PFO(ads) → PF(ads) + O(ads) on the Mo(110) surface was studied in r2SCAN+rVV10//rev-vdW-DF2 (remark: not checked against measurements), where its ΔEr (each adsorbed species calculated separately) equals -1.55 eV.
Within rev-vdW-DF2//r2SCAN+rVV10, the reaction HfCp(NMe2)3 → C11H22HfN3* + H* (by C-H scission; HfCp(NMe2)3 = (cyclopentadienyl)tris(dimethylamido)hafnium) at a full inhibitor layer of HCOOH (bound by HCOOH → CHO2* + ½ H2; 7.6 per nm²) on bare Ru(0001) (1.57 nm² cell) (remark: not checked against measurements; a product has no bond to the surface, and might desorb; the inhibitors move aside, over an unknown barrier) is found to have a ΔE_rxn (separated reactants → adsorbed products) of 0.29 eV.